Simulation summary

At the HSE06 level, Ag1 Cu1 O1 [Cmme, No. 67] (+2% strain along the [001] axis, no transverse cell relaxation) (remark: doubtful: the step to a band edge, which was taken from another method's bands, may not hold here) shows a theoretical VBM–CBM gap of 1.54 eV.